Relaxed structures from a DFT study of Cd on Zn's site at the Te core of the 30° Shockley partial in ZnTe (F-43m)

They can include metastable forms and reference structures, such as a clean host or a free molecule. Learned potentials proposed many of the starting structures, and made any amorphous part.

The defect in the dipole's cell (CdTe288Zn287, charge -2), relaxed in r2SCAN:
576
Lattice="23.1802 -21.2111 1.0321 21.8721 21.2111 -1.1864 0 0 17.2967" pbc="T T T"
Te 11.876 10.13 -0.573
Zn 14.386 11.001 -0.454
Zn 29.394 11.073 -0.527
Te 29.393 13.699 -0.486
Te 16.929 6.585 -0.396
Te 24.456 6.616 -0.359
Zn 19.426 7.47 -0.358
Zn 26.94 7.515 -0.417
Te 19.412 10.125 -0.381
Te 26.911 10.156 -0.433
Zn 21.91 11.016 -0.377
Te 14.415 13.663 -0.436
Zn 16.926 14.539 -0.357
Zn 24.421 14.567 -0.378
Zn 24.53 3.971 -0.277
Te 21.922 13.665 -0.346
Te 24.46 17.211 -0.299
Zn 19.499 18.091 -0.251
Zn 22.231 0.435 -0.089
Zn 14.789 0.332 -0.04
Zn 19.899 -3.098 0.098
Zn 27.423 -3.095 0.133
Te 17.426 -3.988 0.166
Te 32.594 -3.893 0.265
Zn 12.501 -3.116 0.338
Te 15.009 -7.529 0.358
Zn 32.568 -6.565 0.362
Zn 10.02 -6.623 0.599
Te 10.009 -4.014 0.662
Zn 35.137 -3.009 0.698
Te 40.168 -4.02 0.761
Zn 5.09 -3.084 0.822
Te 42.832 -0.463 0.915
Te 5.178 -0.434 0.943
Zn 40.366 0.441 0.98
Zn 2.731 0.462 1.04
Te 35.211 -0.383 1.065
Te 40.541 3.089 1.202
Zn 5.508 3.985 1.281
Zn 35.6 4.052 1.39
Te 35.661 6.683 1.427
Te 10.654 3.122 1.522
Zn 8.099 7.491 1.477
Te 33.13 3.233 1.571
Zn 30.658 7.584 1.609
Te 30.647 10.209 1.619
Zn 13.177 3.931 1.701
Te 13.158 6.6 1.663
Te 28.198 6.633 1.734
Te 15.653 10.128 1.72
Zn 25.657 11.034 1.737
Zn 28.15 14.576 1.693
Zn 28.267 3.986 1.831
Te 20.7 6.603 1.813
Zn 15.66 7.469 1.751
Zn 23.192 7.491 1.802
Te 23.164 10.138 1.782
Zn 18.155 11.007 1.777
Te 18.175 13.66 1.806
Te 25.656 13.675 1.772
Zn 20.678 14.551 1.822
Te 30.824 -0.459 1.95
Cd 11.139 0.312 1.886
Te 18.282 3.069 1.868
Te 25.793 3.086 1.889
Zn 20.768 3.953 1.891
Te 20.729 17.199 1.903
Zn 23.233 18.108 1.878
Te 23.494 -0.453 2.086
Zn 18.494 0.426 2.087
Zn 25.965 0.442 2.06
Te 16.043 -0.474 2.163
Te 26.148 -18.098 2.291
Zn 21.164 -17.218 2.325
Te 21.169 -3.981 2.269
Te 28.71 -3.979 2.318
Zn 16.168 -3.111 2.334
Zn 23.653 -3.097 2.252
Zn 31.206 -3.053 2.34
Te 21.244 -14.571 2.398
Te 28.75 -14.565 2.403
Zn 23.748 -13.684 2.377
Te 23.77 -11.033 2.396
Zn 26.274 -10.155 2.412
Zn 18.773 -10.15 2.438
Te 18.748 -7.51 2.411
Te 26.26 -7.504 2.372
Zn 21.235 -6.625 2.36
Zn 28.764 -6.627 2.423
Zn 16.28 -13.67 2.495
Te 16.285 -11.036 2.522
Te 31.299 -11.048 2.499
Te 33.824 -7.489 2.549
Zn 13.757 -6.654 2.535
Te 13.719 -4.037 2.491
Zn 33.113 0.727 2.521
Zn 33.807 -10.164 2.604
Zn 11.279 -10.151 2.688
Te 11.267 -7.529 2.732
Zn 36.344 -6.645 2.75
Te 36.406 -3.991 2.831
Zn 8.795 -3.12 2.877
Zn 38.932 -3.118 2.932
Te 6.293 -4.006 2.96
Te 39.129 -0.47 3.122
Zn 6.384 0.485 3.126
Zn 44.071 0.451 3.094
Te 8.773 -0.507 3.194
Te 1.48 -0.447 3.19
Zn 36.638 0.384 3.205
Te 6.759 3.115 3.449
Zn 39.29 3.98 3.376
Te 36.819 3.066 3.492
Zn 9.339 3.953 3.644
Zn 34.414 7.569 3.604
Te 9.341 6.62 3.67
Zn 31.978 4.133 3.775
Te 31.912 6.75 3.756
Zn 11.869 7.455 3.808
Te 11.879 10.135 3.755
Zn 29.393 11.068 3.799
Te 29.387 13.694 3.841
Te 14.493 3.047 3.923
Te 16.93 6.592 3.931
Zn 26.943 7.514 3.899
Te 19.411 10.127 3.943
Te 26.909 10.155 3.89
Zn 14.388 11.004 3.874
Zn 21.909 11.017 3.947
Te 14.415 13.664 3.888
Zn 24.418 14.565 3.946
Te 29.544 3.086 3.959
Zn 16.986 3.935 4.01
Zn 24.53 3.969 4.041
Te 24.457 6.616 3.964
Zn 19.428 7.474 3.969
Te 21.92 13.665 3.978
Zn 16.925 14.54 3.971
Te 24.454 17.209 4.023
Te 22.051 3.08 4.067
Zn 19.498 18.092 4.079
Te 27.214 -0.445 4.243
Zn 22.237 0.437 4.233
Zn 29.703 0.409 4.177
Te 19.773 -0.456 4.259
Zn 14.78 0.419 4.32
Te 24.93 -3.977 4.429
Zn 19.907 -3.099 4.425
Te 12.366 -0.542 4.393
Te 22.398 -18.109 4.476
Zn 24.913 -17.211 4.461
Te 24.995 -14.558 4.535
Te 22.497 -7.505 4.525
Zn 24.993 -6.624 4.524
Te 17.437 -3.994 4.496
Zn 27.424 -3.084 4.45
Te 17.509 -14.582 4.636
Zn 20.001 -13.688 4.569
Zn 27.514 -13.683 4.569
Te 20.02 -11.04 4.593
Te 27.541 -11.022 4.58
Zn 22.515 -10.153 4.558
Te 30.067 -7.478 4.598
Zn 17.492 -6.629 4.578
Te 32.602 -3.863 4.559
Zn 15.035 -10.157 4.696
Zn 30.057 -10.149 4.654
Te 15.015 -7.531 4.686
Zn 32.57 -6.537 4.675
Zn 12.465 -3.141 4.663
Te 12.538 -11.014 4.832
Zn 10.021 -6.658 4.921
Zn 33.239 0.722 4.875
Te 10.004 -4.047 5.003
Zn 35.17 -3.085 5.002
Te 40.167 -4.019 5.093
Zn 5.084 -3.091 5.143
Te 42.832 -0.462 5.25
Te 5.153 -0.442 5.276
Zn 40.362 0.438 5.306
Te 35.525 -0.492 5.436
Zn 10.05 0.294 5.449
Zn 2.715 0.466 5.371
Te 40.54 3.088 5.518
Zn 5.52 3.979 5.623
Zn 35.637 4.061 5.662
Te 35.675 6.689 5.737
Te 10.575 2.969 5.792
Zn 8.107 7.475 5.842
Te 33.189 3.211 5.906
Zn 30.66 7.587 5.928
Te 30.648 10.211 5.95
Zn 13.127 3.822 6.042
Te 13.121 6.525 5.989
Te 15.639 10.101 6.045
Zn 28.146 14.58 6.02
Zn 28.274 3.987 6.085
Te 20.703 6.606 6.137
Te 28.199 6.635 6.053
Zn 15.624 7.432 6.077
Zn 23.194 7.493 6.123
Te 23.165 10.139 6.106
Zn 18.143 10.992 6.102
Zn 25.657 11.034 6.06
Te 18.171 13.648 6.131
Te 25.654 13.673 6.096
Zn 20.674 14.545 6.148
Te 18.289 3.071 6.195
Te 25.798 3.09 6.207
Zn 20.773 3.956 6.214
Te 20.73 17.195 6.23
Zn 23.235 18.105 6.204
Te 31.121 -0.355 6.323
Te 23.495 -0.45 6.415
Zn 18.51 0.427 6.405
Zn 25.962 0.446 6.378
Te 16.063 -0.468 6.478
Te 26.152 -18.097 6.617
Zn 21.163 -17.217 6.647
Te 21.175 -3.979 6.597
Te 28.749 -3.941 6.628
Zn 16.16 -3.109 6.646
Zn 23.66 -3.094 6.576
Zn 31.239 -2.977 6.629
Te 21.247 -14.569 6.72
Te 28.754 -14.57 6.737
Zn 23.749 -13.678 6.699
Te 23.776 -11.025 6.718
Zn 26.281 -10.141 6.733
Te 18.753 -7.507 6.738
Te 26.277 -7.486 6.693
Zn 21.239 -6.622 6.684
Zn 28.783 -6.597 6.735
Zn 16.293 -13.665 6.81
Te 31.3 -11.058 6.836
Te 16.29 -11.032 6.845
Zn 18.778 -10.146 6.761
Te 13.713 -4.035 6.819
Zn 33.803 -10.163 6.928
Te 33.82 -7.488 6.867
Zn 13.759 -6.649 6.856
Zn 11.28 -10.148 7.013
Te 11.269 -7.528 7.064
Zn 36.347 -6.671 7.086
Te 36.408 -4.019 7.174
Zn 8.769 -3.061 7.17
Te 6.287 -4.007 7.283
Zn 38.931 -3.128 7.267
Zn 6.473 0.394 7.426
Zn 44.071 0.452 7.426
Te 39.168 -0.476 7.491
Te 1.479 -0.45 7.524
Te 8.865 -0.508 7.583
Zn 36.731 0.481 7.554
Zn 39.339 3.997 7.701
Te 6.755 3.062 7.782
Te 36.851 3.119 7.809
Zn 34.424 7.562 7.911
Zn 9.346 3.796 7.973
Zn 31.931 4.104 8.024
Te 9.356 6.518 8.003
Te 31.922 6.725 8.072
Zn 11.857 7.437 8.126
Te 11.873 10.119 8.074
Zn 29.393 11.073 8.124
Zn 26.941 7.515 8.215
Te 26.91 10.156 8.213
Zn 14.384 10.986 8.2
Te 14.417 13.648 8.221
Te 29.39 13.697 8.165
Te 14.485 3.01 8.252
Te 29.51 3.121 8.274
Zn 16.964 3.925 8.325
Te 16.925 6.585 8.252
Te 24.456 6.62 8.287
Zn 19.423 7.471 8.289
Te 19.41 10.125 8.267
Zn 21.908 11.017 8.27
Te 21.922 13.665 8.303
Zn 16.927 14.53 8.297
Zn 24.42 14.567 8.27
Zn 29.731 0.48 8.394
Te 22.053 3.082 8.39
Zn 24.531 3.975 8.354
Te 24.46 17.21 8.351
Zn 19.503 18.087 8.408
Te 12.338 -0.56 8.508
Te 27.264 -0.438 8.543
Te 19.77 -0.454 8.586
Zn 14.733 0.341 8.634
Zn 22.234 0.439 8.558
Zn 19.904 -3.097 8.748
Te 22.397 -18.108 8.8
Zn 24.911 -17.211 8.783
Te 22.509 -7.499 8.848
Zn 25.005 -6.616 8.844
Te 17.432 -3.988 8.816
Te 24.95 -3.967 8.751
Zn 27.448 -3.083 8.759
Te 24.991 -14.557 8.858
Zn 20.014 -13.68 8.892
Zn 27.506 -13.678 8.89
Te 20.029 -11.034 8.916
Te 27.537 -11.017 8.902
Zn 22.524 -10.147 8.881
Te 30.06 -7.471 8.919
Zn 17.491 -6.625 8.902
Te 32.581 -3.883 8.878
Te 17.522 -14.571 8.958
Zn 15.035 -10.157 9.017
Zn 30.05 -10.138 8.973
Te 15.013 -7.529 9.01
Zn 32.57 -6.563 9
Zn 12.476 -3.087 9.009
Te 12.539 -11.022 9.154
Zn 10.018 -6.632 9.248
Te 10.003 -4.026 9.306
Zn 35.118 -3.134 9.317
Te 40.171 -4.027 9.422
Zn 5.09 -3.085 9.471
Te 42.848 -0.468 9.591
Te 5.175 -0.437 9.598
Te 35.39 -0.459 9.67
Zn 40.392 0.444 9.66
Zn 2.73 0.463 9.697
Te 40.553 3.093 9.853
Zn 5.51 3.981 9.927
Zn 35.692 4.077 9.991
Zn 33.177 0.73 10.147
Te 35.672 6.696 10.063
Zn 8.103 7.479 10.123
Te 10.683 2.975 10.2
Te 33.178 3.288 10.222
Zn 30.664 7.577 10.244
Te 13.148 6.575 10.313
Te 30.65 10.202 10.269
Zn 28.156 14.589 10.342
Zn 13.167 3.901 10.357
Zn 28.249 4.005 10.421
Te 28.197 6.645 10.377
Zn 15.651 7.454 10.402
Zn 23.19 7.496 10.445
Te 15.649 10.116 10.374
Te 23.165 10.142 10.429
Zn 18.152 10.999 10.428
Zn 25.659 11.039 10.382
Te 25.662 13.681 10.419
Te 18.282 3.071 10.513
Te 25.789 3.091 10.527
Zn 20.766 3.957 10.533
Te 20.699 6.607 10.459
Te 18.177 13.653 10.459
Zn 20.68 14.546 10.474
Zn 23.239 18.106 10.53
Zn 11.165 0.299 10.625
Te 20.734 17.195 10.558
Te 23.518 -0.448 10.725
Te 30.958 -0.434 10.673
Zn 18.495 0.429 10.728
Zn 25.99 0.45 10.681
Te 16.049 -0.475 10.802
Te 26.148 -18.098 10.94
Te 21.183 -3.978 10.915
Zn 23.668 -3.093 10.895
Zn 21.178 -17.213 10.977
Te 21.249 -14.566 11.048
Zn 23.752 -13.676 11.026
Te 23.776 -11.024 11.045
Te 26.274 -7.488 11.019
Zn 21.245 -6.622 11.005
Te 28.741 -3.951 10.961
Zn 16.169 -3.11 10.98
Zn 31.26 -3.092 10.998
Te 28.75 -14.568 11.051
Zn 16.3 -13.668 11.133
Te 31.299 -11.056 11.144
Zn 18.782 -10.148 11.083
Zn 26.28 -10.143 11.059
Te 18.758 -7.509 11.057
Zn 28.78 -6.612 11.065
Te 13.72 -4.037 11.137
Te 16.293 -11.037 11.165
Zn 33.807 -10.174 11.249
Te 33.821 -7.495 11.192
Zn 13.757 -6.655 11.183
Zn 11.282 -10.152 11.334
Te 11.268 -7.53 11.382
Zn 36.343 -6.663 11.405
Te 36.393 -3.998 11.49
Zn 8.81 -3.097 11.511
Te 6.306 -3.992 11.607
Zn 38.926 -3.129 11.585
Te 8.86 -0.47 11.744
Zn 6.439 0.486 11.749
Te 39.095 -0.468 11.792
Zn 44.082 0.452 11.763
Te 1.489 -0.449 11.851
Zn 36.65 0.489 11.859
Zn 39.341 3.999 12.029
Te 6.772 3.117 12.093
Te 36.84 3.119 12.144
Zn 34.425 7.561 12.249
Zn 9.363 3.929 12.273
Te 9.349 6.601 12.308
Zn 31.897 4.111 12.409
Te 31.919 6.725 12.398
Te 11.879 10.13 12.402
Zn 29.394 11.075 12.443
Zn 11.87 7.449 12.455
Zn 26.935 7.523 12.541
Te 26.91 10.162 12.536
Zn 14.386 11.002 12.525
Te 14.413 13.666 12.545
Te 29.392 13.701 12.488
Te 14.506 3.05 12.576
Te 29.486 3.124 12.606
Te 16.933 6.593 12.581
Te 24.454 6.622 12.608
Zn 19.43 7.475 12.618
Te 19.415 10.127 12.593
Zn 21.913 11.017 12.596
Te 21.926 13.665 12.628
Zn 16.925 14.538 12.62
Zn 24.425 14.567 12.594
Te 22.047 3.082 12.708
Zn 16.996 3.938 12.66
Zn 24.521 3.978 12.678
Te 24.467 17.211 12.672
Zn 19.498 18.091 12.729
Zn 29.68 0.498 12.816
Te 12.357 -0.498 12.945
Te 19.784 -0.459 12.889
Te 27.233 -0.445 12.875
Zn 22.241 0.44 12.861
Zn 14.791 0.421 12.954
Te 22.402 -18.108 13.131
Zn 24.917 -17.211 13.111
Te 17.443 -4 13.136
Te 24.942 -3.969 13.077
Zn 19.911 -3.102 13.067
Zn 27.441 -3.092 13.099
Te 24.994 -14.558 13.184
Zn 20.01 -13.68 13.219
Zn 27.512 -13.684 13.214
Te 20.024 -11.034 13.242
Te 27.537 -11.023 13.227
Zn 22.52 -10.148 13.207
Te 22.504 -7.5 13.174
Te 30.058 -7.483 13.247
Zn 17.496 -6.635 13.222
Zn 25 -6.619 13.172
Te 32.583 -3.902 13.231
Te 17.515 -14.57 13.287
Zn 15.038 -10.171 13.339
Zn 30.053 -10.154 13.296
Te 15.021 -7.547 13.324
Zn 32.569 -6.586 13.332
Zn 12.462 -3.11 13.289
Te 12.536 -11.024 13.48
Zn 10.024 -6.643 13.567
Te 10.006 -4.028 13.645
Te 40.163 -4.018 13.744
Zn 35.122 -3.122 13.654
Zn 5.097 -3.084 13.791
Te 42.81 -0.461 13.903
Te 5.2 -0.436 13.909
Te 35.368 -0.452 14.007
Zn 40.338 0.443 13.979
Zn 2.752 0.463 14.013
Zn 10.055 0.308 14.059
Te 40.54 3.09 14.181
Zn 5.524 3.981 14.265
Zn 35.681 4.07 14.345
Te 10.581 2.98 14.444
Te 35.667 6.692 14.396
Zn 33.158 0.73 14.544
Zn 8.105 7.483 14.467
Te 33.165 3.29 14.567
Te 13.125 6.526 14.639
Zn 30.656 7.585 14.576
Te 30.647 10.208 14.589
Zn 13.134 3.822 14.692
Te 28.189 6.65 14.7
Zn 15.627 7.433 14.727
Te 15.641 10.103 14.694
Zn 25.659 11.035 14.711
Te 25.659 13.675 14.746
Zn 28.149 14.584 14.668
Te 18.296 3.071 14.845
Te 25.772 3.09 14.849
Zn 28.229 4.013 14.772
Te 20.706 6.606 14.785
Zn 23.196 7.493 14.774
Te 23.167 10.139 14.755
Zn 18.145 10.992 14.751
Te 18.174 13.649 14.778
Zn 20.678 14.545 14.795
Zn 23.241 18.106 14.849
Zn 20.778 3.958 14.864
Te 20.735 17.195 14.875
Te 23.475 -0.455 15.047
Te 30.938 -0.444 15.009
Zn 18.535 0.428 15.035
Zn 25.934 0.448 15.007
Te 16.096 -0.473 15.095
Te 21.171 -3.981 15.243
Zn 23.655 -3.098 15.222
Te 26.16 -18.097 15.264
Zn 21.168 -17.216 15.301
Zn 23.748 -13.68 15.349
Te 26.27 -7.492 15.344
Zn 21.236 -6.625 15.332
Te 28.732 -3.957 15.293
Zn 16.164 -3.115 15.285
Te 21.244 -14.569 15.372
Te 28.755 -14.568 15.379
Te 23.773 -11.028 15.368
Zn 18.776 -10.149 15.411
Zn 26.278 -10.147 15.383
Te 18.75 -7.51 15.387
Zn 28.777 -6.617 15.394
Te 13.721 -4.054 15.43
Zn 31.252 -3.105 15.354
Zn 16.294 -13.666 15.467
Te 31.299 -11.053 15.476
Te 16.286 -11.035 15.495
Te 33.821 -7.493 15.524
Zn 13.764 -6.665 15.486
Zn 33.806 -10.168 15.576
Zn 11.279 -10.147 15.662
Te 11.268 -7.526 15.709
Zn 36.339 -6.643 15.733
Te 36.381 -3.981 15.83
Zn 8.776 -3.055 15.821
Te 6.294 -4.001 15.934
Zn 38.914 -3.12 15.91
Te 39.068 -0.463 16.12
Zn 6.492 0.405 16.078
Zn 44.081 0.45 16.065
Te 8.889 -0.497 16.207
Te 1.491 -0.448 16.157
Zn 36.602 0.466 16.284
Te 6.754 3.074 16.428
Zn 39.316 3.993 16.359
Te 36.823 3.113 16.49
Zn 9.325 3.86 16.586
Te 9.35 6.562 16.637
Zn 34.416 7.559 16.586
Te 31.908 6.735 16.719
Zn 31.891 4.118 16.778
Zn 11.862 7.45 16.77
Te 14.489 3.004 16.904
Te 29.471 3.123 16.923
Te 12.438 -0.624 16.979
Te 22.052 3.079 17.042
Zn 16.967 3.924 16.975
Zn 29.612 0.491 17.124
Te 19.765 -0.455 17.234
Te 27.171 -0.455 17.179
Te 22.4 -18.11 17.449
Zn 24.915 -17.213 17.429
Te 24.928 -3.979 17.401
Te 24.992 -14.559 17.506
Zn 20.005 -13.685 17.544
Zn 27.508 -13.68 17.535
Zn 22.517 -10.153 17.531
Te 22.497 -7.506 17.498
Zn 17.486 -6.625 17.55
Zn 24.993 -6.627 17.497
Te 17.51 -14.574 17.615
Te 20.021 -11.039 17.567
Te 27.536 -11.021 17.551
Zn 30.05 -10.143 17.62
Te 30.058 -7.478 17.573
Zn 15.032 -10.157 17.67
Te 12.535 -11.024 17.803
